1. amorphous Al2O3 with 7.2 OH per nm², band of the Al-O stretch of OH bonded to Al (the highest in wavenumber of 3 such; one mode per cell), 1.1 nm² cell: rev-vdW-DF2 (remark: such values missed their lab check in r2SCAN+rVV10; one small patch, and a learned potential made the glass) harmonic frequency ω 796 cm⁻¹
2. amorphous SiO2 surface carrying 4.1 × 10¹⁴ OH/cm², band of the C-H stretch of CH bonded to two C (5 modes per cell) at the reacting site after the step O-H* + SiPh(OMe)3 → O-SiPh(OMe)2* + MeOH, cell area 1.5 nm²: r2SCAN+rVV10 (remark: such values missed their lab check in r2SCAN+rVV10; one small patch, and a learned potential made the glass; the product may have lower forms) harmonic band position averaged over modes with intensities as weights 3154 cm⁻¹, anharmonicity-corrected wavenumber (Morse model) 3028 cm⁻¹, harmonic frequency ω of the deuterated analog (D for H) 2333 cm⁻¹
3. Si(110) slab with H atoms on the remaining surface sites, gain peak (mostly the Si-H stretch of SiH3 bonded to Ge) in the infrared difference spectrum (after less before, reacting groups only, field normal to the surface, 20 cm-1 line width) of the step SiH4(g) → SiH3* + H* (at two bonded surface atoms (bare Ge and bare Ge)), cell area 1.3 nm²: r2SCAN+rVV10 (remark: the product may have lower forms) harmonic frequency ω 2197 cm⁻¹
4. GaN(0001), with OH on three in four of the top Ga atoms and H2O on the rest, band of the torsion of OH2 bonded to Ga (mixed with the bend of OH bonded to Ga; the highest in wavenumber of 3 such; one mode per cell), 1.0 nm² cell: r2SCAN+rVV10 (remark: the slab has an unscreened polarization field) harmonic frequency ω 838 cm⁻¹, harmonic frequency ω of the deuterated analog (D for H) 620 cm⁻¹
5. beta-trisilicon tetranitride in P63/m, V_N–C_Si, charge +3, Cs symmetry, local vibrational mode: the 2nd highest of 2: HSE06 at r2SCAN's lattice harmonic frequency ω 1251 cm⁻¹
6. gaseous RuCl2Br, name: bromodichlororuthenium: ωB97X-D3(BJ) harmonic frequency 1 of 6 (lowest to highest) 75 cm⁻¹, harmonic frequency 2 of 6 (lowest to highest) 76 cm⁻¹, harmonic frequency 3 of 6 (lowest to highest) 106 cm⁻¹, harmonic frequency 4 of 6 (lowest to highest) 310 cm⁻¹, harmonic frequency 5 of 6 (lowest to highest) 391 cm⁻¹, harmonic frequency 6 of 6 (lowest to highest) 444 cm⁻¹
7. 4H-SiC in P63mc, Al on Si's site next to C on Si's site, 4H polytype, charge -1, C1 symmetry, local vibrational mode: the 3rd highest of 3, mostly of atoms other than the defect's C, in a phonon gap: HSE06 at r2SCAN's lattice (remark: its lab check passed, but had no case like this) harmonic frequency ω 698 cm⁻¹
8. gaseous MoSF2⁺, doublet, cation of: difluorosulfidomolybdenum: ωB97X-D3(BJ) harmonic frequency 1 of 6 (lowest to highest) 121 cm⁻¹, harmonic frequency 2 of 6 (lowest to highest) 209 cm⁻¹, harmonic frequency 3 of 6 (lowest to highest) 218 cm⁻¹, harmonic frequency 4 of 6 (lowest to highest) 658 cm⁻¹, harmonic frequency 5 of 6 (lowest to highest) 759 cm⁻¹, harmonic frequency 6 of 6 (lowest to highest) 808 cm⁻¹
9. clean (111) surface of aluminum, band of the Al-Cl stretch of Cl bonded to Al (one mode per cell) at the reacting site after the step HfCl4 → HfCl3* + Cl*, cell area 1.1 nm²: r2SCAN+rVV10 (remark: such values missed their lab check in r2SCAN+rVV10; the product may have lower forms) harmonic frequency ω 431 cm⁻¹
10. OH-covered monoclinic HfO2(-111) (2.3 terminal OH nm⁻², 2.3 bridging OH nm⁻²), band of the symmetric Si-C stretch of CH3 bonded to Si (one mode per cell) at the reacting site after the step O-H* + SiMe3Cl → O-SiMe3* + HCl, cell area 1.3 nm²: rev-vdW-DF2 (remark: such values missed their lab check in r2SCAN+rVV10; the product may have lower forms) harmonic frequency ω 603 cm⁻¹
11. bixbyite diindium trioxide in Ia-3, Ge_In–C_O, charge +3, C1 symmetry, local vibrational mode: the 3rd highest of 4: HSE06 at r2SCAN's lattice (remark: its lab check passed, but had no case like this) harmonic frequency ω 854 cm⁻¹
12. gaseous InH(OH)⁻, singlet, anion of: hydrido(hydroxo)indium: ωB97X-D3(BJ) harmonic frequency 1 of 6 (lowest to highest) 437 cm⁻¹, harmonic frequency 2 of 6 (lowest to highest) 454 cm⁻¹, harmonic frequency 3 of 6 (lowest to highest) 472 cm⁻¹, harmonic frequency 4 of 6 (lowest to highest) 726 cm⁻¹, harmonic frequency 5 of 6 (lowest to highest) 1149 cm⁻¹, harmonic frequency 6 of 6 (lowest to highest) 3885 cm⁻¹
13. zinc-blende SiGe, C_i, an ordered alloy, charge -1, Cs symmetry, local vibrational mode: the 2nd highest of 3, mainly a stretch of Ge-C: RPBE at r2SCAN's lattice ω_harm (64-site cell, 1 k-point) 697 cm⁻¹
14. m-zirconium(IV) oxide, O_i–H_i, charge +1, at a 3-fold site of O, C1 symmetry, local vibrational mode: the highest of 3, mainly a stretch of O-H: HSE06 at r2SCAN's lattice harmonic frequency ω 3619 cm⁻¹
15. clean Si0.75Ge0.25(001)-2×1, band of the symmetric Ge-H stretch of GeH3 bonded to Si (one mode per cell) at the reacting site after the step GeH4(g) → GeH3* + H* (at the two atoms of one dimer (bare Si and bare Si)), cell area 2.4 nm²: PBEsol (remark: the product may have lower forms) harmonic frequency ω 2055 cm⁻¹
16. 2×1-reconstructed (100) face of germanium with each row consisting of identically oriented SH–Ge–Ge–H dimers, band of the S-H stretch of SH bonded to Ge (4 modes per cell), cell area 1.3 nm²: PBEsol harmonic band position averaged over modes with intensities as weights 2463 cm⁻¹